reaction Al(N(CH3)2)(Cp)* → Al(N(CH3)2)* + (Cp)* on Al/Cu-terminated θ-CuAl2(101) by optB88-vdW//rev-vdW-DF2 (remark: this method puts whole depositions too far uphill) -> ΔE_rxn (species adsorbed separately) 0.29 eV